Calculated properties

Q: What does DFT-PBEsol give for Cu3NbO4 [P-43m, cubic]?
A: The average volume per atom is 16.6 Å3/atom.

Task: estimate the AM05 result for Fe3Mn [R-3m, rhombohedral].
Answer: magnetization M 1.82 μB/atom

Q: What does PBE+U give for CaFe3O12Ru4 [Im-3, cubic]?
A: The lattice constant a is 7.581 Å.

Q: What does rVV10 give for Ge2SbInTe5 [P3m1]?
A: The lattice constant a is 4.343 Å, the length of lattice vector c is 17.11 Å, the crystal density is 6.062 g cm⁻³ and the mean nearest-neighbor separation is 3.011 Å.
In experiments on Ge2SbInTe5 (trigonal, P-3m1), the density is 6.4356 g/cm³ (X-ray density from lattice parameters).

Task: estimate the PET-OMAD-S (machine-learned potential) result for Ta2W3C2N3 [P3m1] (-0.5% biaxial strain in the (0001) plane).
Answer: strain-induced change in total energy 1.139 meV atom⁻¹ and half-trace of the in-plane stress tensor (compression negative) -3.532 GPa

Q: What does DFT-PBE give for BiMn2VO7 [Cm] (+1% biaxial strain in the (001) plane)?
A: The lattice constant a is 7.426 Å, the lattice parameter b is 7.194 Å, the length of lattice vector c is 5.376 Å, the crystal density is 5.706 g cm⁻³, the mean nearest-neighbor separation is 1.866 Å and the shortest bond length from Mn to its first coordination sphere is 1.903 Å.

Task: estimate the PET-OMat-S (machine-learned potential) result for AgIn2 [I4/mmm, tetragonal] (started as Fmmm).
Answer: enthalpy of formation 0.01 eV per atom

Q: What does DFT-HSE06 give for AlInSb2 [P-4m2, tetragonal]?
A: The theoretical bandgap is 1.52 eV.

Q: What does DFT-PBEsol give for Cu3O4Sn [P3m1, trigonal] (remark: doubtful)?
A: The enthalpy of formation is -0.59 eV per atom.

Task: estimate the DFT-PBEsol result for Ge3Si7 [Imm2, orthorhombic] (+0.8% biaxial strain in the (001) plane).
Answer: longest center-to-vertex distance in the Si coordination polyhedron 2.402 Å and strain component in the direction normal to (001) -0.634 %

Task: estimate the DFT (LDA) result for AlCZr2 MAX phase [P63/mmc, hexagonal] (remark: doubtful: it includes the strain energy of another functional's geometry).
Answer: enthalpy of formation -0.71 eV per atom

Task: estimate the DFT-PBE result for Mg3O5Zn2 [R-3m, rhombohedral] (-4.5% biaxial strain in the (0001) plane).
Answer: strain component in the direction normal to (0001) 2.367 %

Q: What does PBE0@PBE give for GaIn3Se4 [P3m1, trigonal] (+0.5% uniaxial strain along [0001])?
A: The theoretical smallest valence-to-conduction band gap at the same k-point is 1.669 eV.

Q: What does DFT-PBE give for In4Al4As7Sb [Pm]?
A: The shortest bond length from In to its first coordination sphere is 2.642 Å and the longest center-to-vertex distance in the In coordination polyhedron is 2.813 Å.

Task: estimate the DFT-PBEsol result for ZnO [F-43m] (+3% biaxial strain in the (111) plane).
Answer: lowest ω_opt(Γ) (< 0 if imaginary) 352.8 cm⁻¹

Q: What does DFT-PBE give for La4NiOS6 [P63mc]?
A: The crystal density is 5.186 g cm⁻³, the mean nearest-neighbor separation is 2.517 Å, the lattice constant a is 9.458 Å, the length of lattice vector c is 6.800 Å and the mean Ni-site bond distance (CN = 3) is 2.460 Å.